At the GGA-PBEsol level, a two-dimensional (2D) nanosheet of SnTe₂ (remark: doubtful) shows a density of states within about 0.2 eV of the Fermi energy of 0.500 states/eV per atom. According to GGA-PBE, LaIn3Si2 (P6/mmm) has a density of states within about 0.2 eV of the Fermi energy of 0.578 states/eV per atom. According to GGA-PBE, FeCo₂Ni₄Cu (Pmm2) has a density of states within about 0.2 eV of the Fermi energy of 0.912 states/eV per atom, a spin polarization P close to the Fermi level of -65.25 % and a highest spin magnetic moment among all atomic sites of 2.685 μ_B. At the GGA-PBEsol level, La2AlInGeSi (Imm2) (+1.5% uniaxial strain along [100], other dimensions held) shows a density of states within about 0.2 eV of the Fermi energy of 0.276 states/eV per atom, a ΔE vs. the undeformed cell of 1.604 meV per atom and a stress along the uniaxial loading direction (positive for tension) of 1.563 GPa. At the WC level, Ti₄IrAu₃ (P4/mmm) shows a density of states within about 0.2 eV of the Fermi energy of 1.417 states/eV per atom. At the rev-vdW-DF2 level, SbB₃N₄ (Pmm2) shows a density of states within about 0.2 eV of the Fermi energy of 0.216 states/eV per atom. According to GGA-PBEsol, GaVCGe (P3m1) (under 3 GPa) has a density of states within about 0.2 eV of the Fermi energy of 0.641 states/eV per atom and a spin polarization P close to the Fermi level of 2.66 %. At the GGA-PBEsol level, AuAsZr2O6 (P4/mmm) (on the lattice of AuSbZr2O6) shows a density of states within about 0.2 eV of the Fermi energy of 0.255 states/eV per atom. According to r²SCAN, TaSi₃C₂Ge₂ (Cmm2) has a density of states within about 0.2 eV of the Fermi energy of 0.336 states/eV per atom. According to GGA-PBE, WN (P63mc) has a density of states within about 0.2 eV of the Fermi energy of 0.701 states/eV per atom and an average Fermi velocity of 3.828 10⁵ m/s. At the PW91 level, Pd₂CuSb (P-6m2) shows a density of states within about 0.2 eV of the Fermi energy of 0.464 states/eV per atom and an average Fermi velocity of 6.624 10⁵ m/s. At the LAK level, Pb3Si5 (C222) shows a density of states within about 0.2 eV of the Fermi energy of 0.424 states/eV per atom. At the r²SCAN level, WMoN2 (P3m1) (-1.6% biaxial strain in the (0001) plane) shows a density of states within about 0.2 eV of the Fermi energy of 0.317 states/eV per atom, a ΔE vs. the undeformed cell of 13.55 meV per atom and a direction-averaged in-plane stress σip (positive for tension) of -13.52 GPa. At the r2SCAN+rVV10 level, YSnPBr (R3m) shows a density of states within about 0.2 eV of the Fermi energy of 0.712 states/eV per atom and an average Fermi velocity of 2.900 10⁵ m/s. According to GGA-PBEsol, rock-salt HfN (Fm-3m) (+1.5% biaxial strain in the (001) plane) has a density of states within about 0.2 eV of the Fermi energy of 0.300 states/eV per atom, an average Fermi velocity of 10.87 10⁵ m/s, a ΔE vs. the undeformed cell of 10.67 meV per atom and a direction-averaged in-plane stress σip (positive for tension) of 9.606 GPa. According to LDA, CuFeP (P-62m) has a density of states within about 0.2 eV of the Fermi energy of 0.581 states/eV per atom, a spin polarization P close to the Fermi level of -4.66 % and a highest spin magnetic moment among all atomic sites of 1.838 μ_B.